Task: estimate the r²SCAN result for an O atom (bonded to 3 Ga; 2.97 Å from the defect) at an O vacancy holding two H (charge 0; as two H on metals; the missing O was bonded to 2 Ga and 2 Zn; nearest metals Zn at 1.7 Å, Ga at 2.0 Å, Ga at 2.2 Å, Zn at 2.4 Å and Zn at 3.5 Å) in amorphous Ga-Zn oxide (Ga:Zn = 2:1) (remark: not checked against measurements; a learned potential made the glass; with the core hole its sign may differ).
Answer: initial-state O 1s binding-energy shift (relative to its element's mean in the defect-free film) 0.41 eV and initial-state O 1s binding-energy shift (relative to the same atom without the defect) -0.09 eV

Q: What does HSE06 give for a chlorine–silicon defect pair (Cl_C–Si_C) in 4H-SiC (4H polytype, charge +2, spin 1/2, on the hexagonal site of C and the quasi-cubic site of C, about Cs symmetry, nucleus: C with 4 Si at 1.84 to 1.88 Å, 1.84 Å from the atom with the most spin, mean of 2 alike)?
A: The principal ¹³C hyperfine value (smallest in size) is 21.1 MHz, the principal ¹³C hyperfine value (middle in size) is 21.4 MHz, the principal ¹³C hyperfine value (largest in size) is 27.1 MHz and the core-polarization part of the isotropic ¹³C hyperfine coupling is -0.11 MHz.

Task: estimate the optB88-vdW//rev-vdW-DF2 result for SiH₃SiHSiH₃ adsorbate on Co/Si-terminated CoSi(100) with a preadsorbed iPr-amd density of 1.3 nm⁻² (1.56 nm² cell, iPr-amd: N,N'-diisopropylacetamidinate) (remark: the same calculation in rev-vdW-DF2 missed its lab check on clean surfaces).
Answer: formation energy (against SiH4(g) and H2(g)) -2.33 eV

Task: estimate the RPBE-D3(0) on r2SCAN+rVV10 geometries result for one Ar atom on free-standing graphene with a divacancy rebuilt as three pentagons and three heptagons (remark: r2SCAN+rVV10 missed its lab check on the few such cases measured).
Answer: adsorption energy (in its physisorption well, negative if bound) -0.078 eV

Q: What does G0W0@ωB97X-D3(BJ)//ωB97X-D3(BJ) give for gaseous GaEt2 (name: diethylgallium) (remark: not checked against measurements)?
A: The binding energy of occupied level 7 (counted from the highest, with levels of like energy grouped) is 13.2 eV, the binding energy of occupied level 8 (counted from the highest, with levels of like energy grouped) is 14.5 eV, the binding energy of occupied level 9 (counted from the highest, with levels of like energy grouped) is 14.9 eV, the binding energy of occupied level 10 (counted from the highest, with levels of like energy grouped) is 15.1 eV, the binding energy of occupied level 11 (counted from the highest, with levels of like energy grouped) is 19.8 eV and the binding energy of occupied level 12 (counted from the highest, with levels of like energy grouped) is 20.1 eV.

Q: What does PBEsol on HSE06 geometries give for substitutional technetium (Tc_C) in C [Fd3̄m] (charge 0, spin 1/2, about D2d symmetry, nucleus: C with 3 C at 1.50 to 1.51 Å and 1 Tc at 1.83 Å, 1.83 Å from the atom with the most spin, mean of 4 alike)?
A: The isotropic ¹³C hyperfine coupling a is -10.9 MHz, the axial ¹³C hyperfine coupling b (A∥ = a + 2b) is 0.88 MHz and the net spin on the atom (in its Voronoi cell) is 0.017 electrons.

Q: What does ωB97M-V//ωB97X-D3(BJ) give for the gas-phase dissociation Pd(OH)(dmap) → Pd(dmap) + OH (dmap: 1-dimethylamino-2-propoxo) (remark: not checked against measurements)?
A: The bond dissociation energy at 0 K is 2.84 eV.

Q: What does PBE0-D3(BJ) on r2SCAN+rVV10 geometries give for the reaction Si-O + H2O → Si-OH + H-O of one molecule with one Si-O bond in a-TiSi₂O₆ (one typical site, d(Si–O) = 1.61 Å, ∠Si–O–Ti = 139°, attacked Si coordination 4 O, leaving O coordination 1 Si + 1 Ti) (remark: not checked against measurements; a learned potential made the glass; other bonds change too; the search is unsure in glasses with a metal; counted from a lower form of the glass)?
A: The energy of the molecule beside the bond before it reacts (relative to the free gas and the empty glass) is -0.47 eV.

Task: estimate the HSE06 result for an aluminum–hydrogen defect pair (Al_Mg–Hᵢ) in Mg1 O1 (charge +1, spin 1/2, about Cs symmetry, nucleus: H with 4 Mg at 1.84 to 1.91 Å and 4 O at 1.91 to 1.98 Å, part of the defect and with the most spin) (remark: this charge is never the stable one).
Answer: isotropic ¹H hyperfine coupling a 1195 MHz, axial ¹H hyperfine coupling b (A∥ = a + 2b) 1.71 MHz, net spin on the atom (in its Voronoi cell) 0.507 electrons, net s spin on the atom (in its PAW sphere) 0.306 electrons and net p spin on the atom (in its PAW sphere) 0.001 electrons

Q: What does binary-encounter-Bethe (BEB) theory on G0W0 levels//ωB97X-D3(BJ) give for gaseous PtBr(CO)2 (name: bromodicarbonylplatinum) (remark: not checked against measurements)?
A: The electron-impact ionization rate coefficient (Maxwellian electrons, kT = 2 eV) is 6.1e-16 m³/s, the electron-impact ionization rate coefficient (Maxwellian electrons, kT = 3 eV) is 4.4e-15 m³/s, the electron-impact ionization rate coefficient (Maxwellian electrons, kT = 5 eV) is 2.5e-14 m³/s and the electron-impact ionization rate coefficient (Maxwellian electrons, kT = 10 eV) is 1.2e-13 m³/s.

Task: estimate the PBEsol result for the band of the O-H stretch of weakly hydrogen-bonded OH bonded to Si (the higher in wavenumber of 2 such; 2 modes per cell) at the reacting site before the step O-H* + SiMe3(OMe) → O-SiMe2(OMe)* + CH4 on low-cristobalite SiO₂(101) (single-silanol coverage: 4.9 nm⁻²) (supercell cross-section 1.6 nm²) (remark: such values missed their lab check in r2SCAN+rVV10).
Answer: harmonic wavenumber (intensity-weighted mean) 3589 cm-1

Q: What does r²SCAN give for S on O's site next to interstitial H in monoclinic HfO2 [P21/c] (on the O site with 3 Hf neighbours at a mean 2.08 Å, net spin 0 μB at charge +3 and 1 μB at charge +2) (remark: it has rearranged away from the named sites; one charge is never the lowest (negative U); this method missed its lab check)?
A: The transition level above valence band (+3/+2) is 1.39 eV and the transition level below conduction band (+3/+2) is 3.20 eV.

Q: What does transition-state theory with Eckart tunneling on PBE0-D3(BJ)//ωB97X-D3(BJ) give for the reaction of Al(C₂H₅)Cl₂ with HCl to form AlCl₃ and C₂H₆ in the gas phase (remark: the same calculation in ωB97M-V missed its lab check on rates)?
A: The log10 of the rate constant in cm³ molecule⁻¹ s⁻¹ (100 °C, high-pressure limit) is -13.3, the log10 of the rate constant in cm³ molecule⁻¹ s⁻¹ (200 °C, high-pressure limit) is -13.3, the log10 of the rate constant in cm³ molecule⁻¹ s⁻¹ (300 °C, high-pressure limit) is -13.3 and the log10 of the rate constant in cm³ molecule⁻¹ s⁻¹ (400 °C, high-pressure limit) is -13.2.

Task: estimate the rev-vdW-DF2 result for the reaction cyclo[CH(O)CHCHCHCHCH]* → C6H6* + O* on Ir(100).
Answer: O-C distance in the transition state (breaking bond) 1.92 Å, magnitude of the transition state's imaginary frequency (rigid slab) 367 cm-1, net Bader charge on the adsorbate in the transition state -0.69 e and zero-point correction to the forward barrier -0.04 eV

Q: What does DD-PBE0 on HSE06 geometries give for a silicon–vacancy defect pair (Si_B–Vac_B) in B1 N1 [F4̄3m] (charge +1, spin 3/2, about Cs symmetry, nucleus: N with 3 B at 1.53 Å, with the most spin)?
A: The isotropic ¹⁴N hyperfine coupling a is 15.9 MHz, the axial ¹⁴N hyperfine coupling b (A∥ = a + 2b) is 12.2 MHz, the quadrupole coupling eQVzz/h of ¹⁴N is 2.86 MHz and the net spin on the atom (in its Voronoi cell) is 0.695 electrons.

Task: estimate the harmonic transition-state theory on RPBE//rev-vdW-DF2 result for the reaction Nb(CH3)3Cl2* → Nb(CH3)3Cl* + Cl* on Si-terminated NbSi2(10-12) precovered with 3.3 N(CH3)2 per nm² (1.53 nm² cell) (remark: the surface itself rearranges; the search may have missed a lower arrangement of the layer; may be too fast, as any rise to the separated fragments isn't counted).
Answer: log10 of the reaction probability per collision from the gas (300 °C, if the layer doesn't block it) -27.0

Task: estimate the r2SCAN ΔSCF on r2SCAN+rVV10 geometries result for a C atom (bonded to 3 H and C; one of 2 alike) of intact adsorbed acetylacetone (enol) on clean Cu(100) (coverage 0.99 × 10¹⁴ cm⁻²) (remark: its lab check passed, but had no case like this).
Answer: core-level C 1s binding energy (from the Fermi level, calibrated to one measured line) 284.65 eV

Task: estimate the r²SCAN result for Al1 Co1 [Pm3̄m] (strained along the (111) plane normal, no lateral cell relaxation) (remark: run without spin, though a magnetic state lies lower at the highest stress).
Answer: true tensile stress (at 36% tensile strain) 36.2 GPa

Q: What does r²SCAN give for Zr diffusion along the coincidence interface of Mo(001) with TiN(001) (8:9 heterointerface supercell, azimuthal angle 45°, misfit strain of -0.7% and -0.7% accommodated in TiN) (remark: this method missed its lab check; an idealized interface)?
A: The migration barrier of the pair of substitutional Zr and a vacancy on Mo sites (along [010]) is 2.33 eV and the migration barrier of the pair of substitutional Zr and a vacancy on Mo sites (along [-100]) is 2.33 eV.

Q: What does r²SCAN give for one argon atom introduced into the amorphous Ta₄N₅ structure (in one cell, at the most stable site, with nearby atoms N 2.53, N 2.57, Ta 2.58, N 2.69, N 2.70, N 2.77, N 2.86, Ta 3.00, Ta 3.05, Ta 3.12 Å away) (remark: a learned potential made the glass)?
A: The Bader charge of Ar is -0.09 e, the rough partial volume of Ar is 14.2 Å³ and the largest displacement of a host atom (one of Ta) is 0.71 Å.

Task: estimate the r2SCAN+rVV10 result for cation–anion codoped Pca2₁ ZrO₂ (Al on 3.12% of cation sites, Cl on 1.56% of anion sites) (zero stress, one Zr₃₁AlO₆₃Cl special quasirandom structure (SQS)).
Answer: density 5.930 g/cm³ and effective polar phonon frequency 300 cm-1

Task: estimate the HISS result for a gold–nitrogen defect pair (Au_Si–N_Si) in Si (total spin moment of 2 μB in the 0 charge state and 1 μB in the -1 charge state) (remark: the spin is unsure; such values missed their lab check).
Answer: emission width at 0 K (electron capture at charge 0) 0.11 eV and emission width at 0 K (hole capture at charge -1) 0.13 eV

Q: What does r2SCAN molecular dynamics give for one impact of a neutral 5 eV H atom on bare amorphous InGaZnO4 (incident along the normal, aimed at a point 0.1 Å from the highest In atom, on a line that passes 1.69 Å from O at the top and 0.10 Å from In 1.2 Å below the top, slab at 0 K, at the moment of the greatest force on the projectile) (remark: one trajectory, not a mean; a learned potential made the glass)?
A: The force on the projectile is 22.6 eV/Å, the distance from the projectile to the nearest In atom is 1.18 Å, the depth of the projectile (below the host's highest atom, negative above it) is 0.01 Å and the kinetic energy of the projectile is 0.04 eV.

Task: estimate the r²SCAN result for an O atom (bonded to 1 In and 3 Zn; 2.85 Å from the defect) at an O vacancy (charge +2; the missing O was bonded to 1 In and 2 Zn; nearest metals Zn at 2.2 Å, In at 2.2 Å, Zn at 2.2 Å, Zn at 2.5 Å and Zn at 2.8 Å) in amorphous In-Zn-O with In:Zn = 1:3 (remark: such values missed their lab check; a learned potential made the glass).
Answer: quadrupole coupling C_Q of ¹⁷O -1.85 MHz and field-gradient asymmetry η 0.79